Calculated properties

hexagonal Ag$_{5}$Se [P-62m, no. 189]
functional: DFT (PBEsol)
phonon-induced electrical resistivity parallel to the basal plane at room temperature: 25.89 uOhm cm
c-axis electron-phonon resistivity at room temperature: 13.39 uOhm cm
total EPC strength λ: 0.225
300 K electron mean free path: 14.86 nm

tetragonal W$_{2}$NbSb [P4$_{2}$/mmc, no. 131], lattice fixed to that of Ta$_{2}$NbSb
functional: r2SCAN meta-GGA
phonon-induced electrical resistivity parallel to the basal plane at room temperature: 30.95 uOhm cm
c-axis electron-phonon resistivity at room temperature: 32.71 uOhm cm
total EPC strength λ: 0.717
300 K electron mean free path: 3.629 nm

Sr2MgAg [R3m]
functional: r2SCAN meta-GGA
phonon-induced electrical resistivity parallel to the basal plane at room temperature: 15.18 uOhm cm
c-axis electron-phonon resistivity at room temperature: 18.86 uOhm cm
total EPC strength λ: 0.258
300 K electron mean free path: 11.23 nm

hexagonal TaIr$_{3}$ [P6$_{3}$/mmc, no. 194]
functional: DFT (PBEsol)
phonon-induced electrical resistivity parallel to the basal plane at room temperature: 10.11 uOhm cm
c-axis electron-phonon resistivity at room temperature: 7.271 uOhm cm
total EPC strength λ: 0.206
300 K electron mean free path: 17.33 nm

tetragonal CuPt$_{3}$ [P4/mmm, no. 123]
functional: r2SCAN meta-GGA
phonon-induced electrical resistivity parallel to the basal plane at room temperature: 11.82 uOhm cm
c-axis electron-phonon resistivity at room temperature: 14.35 uOhm cm
total EPC strength λ: 0.514
300 K electron mean free path: 5.698 nm

tetragonal BaCdAu$_{2}$Ga [I-4m2, no. 119]
functional: r2SCAN meta-GGA
phonon-induced electrical resistivity parallel to the basal plane at room temperature: 27.50 uOhm cm
c-axis electron-phonon resistivity at room temperature: 70.73 uOhm cm
total EPC strength λ: 0.669
300 K electron mean free path: 4.995 nm

tetragonal TiTaNbAl$_{5}$ [P4/mmm, no. 123]
functional: r2SCAN meta-GGA
phonon-induced electrical resistivity parallel to the basal plane at room temperature: 13.36 uOhm cm
c-axis electron-phonon resistivity at room temperature: 36.56 uOhm cm
total EPC strength λ: 0.173
300 K electron mean free path: 15.66 nm

CaRu2As2 [I4/mmm]
functional: r2SCAN meta-GGA
phonon-induced electrical resistivity parallel to the basal plane at room temperature: 27.72 uOhm cm
c-axis electron-phonon resistivity at room temperature: 15.74 uOhm cm
total EPC strength λ: 0.269
300 K electron mean free path: 9.795 nm

hexagonal Nb$_{5}$C$_{2}$N$_{3}$ [P-6m2, no. 187]
functional: r2SCAN meta-GGA
phonon-induced electrical resistivity parallel to the basal plane at room temperature: 15.61 uOhm cm
c-axis electron-phonon resistivity at room temperature: 183.6 uOhm cm
total EPC strength λ: 0.314
300 K electron mean free path: 6.478 nm

tetragonal SrZn$_{2}$AlGe [I4mm, no. 107]
functional: r2SCAN meta-GGA
phonon-induced electrical resistivity parallel to the basal plane at room temperature: 13.89 uOhm cm
c-axis electron-phonon resistivity at room temperature: 35.10 uOhm cm
total EPC strength λ: 0.323
300 K electron mean free path: 12.59 nm

hexagonal WCoP [P-62m, no. 189]
functional: DFT (PBEsol)
phonon-induced electrical resistivity parallel to the basal plane at room temperature: 54.84 uOhm cm
c-axis electron-phonon resistivity at room temperature: 68.38 uOhm cm
total EPC strength λ: 0.375
300 K electron mean free path: 2.964 nm

CaF2-type cobalt disilicide, uniaxial strain ε = -1% along [111]
functional: DFT (PBEsol)
phonon-induced electrical resistivity parallel to the basal plane at room temperature: 9.037 uOhm cm
c-axis electron-phonon resistivity at room temperature: 8.954 uOhm cm
total EPC strength λ: 0.379
300 K electron mean free path: 10.90 nm
measured: unstrained CoSi2 (Fm-3m): resistivity 15 μΩ cm (single crystal, 298 K, high residual resistivity from defects); unstrained CoSi2 (fluorite, Fm-3m): resistivity 15 μΩ cm (298 K, approximate)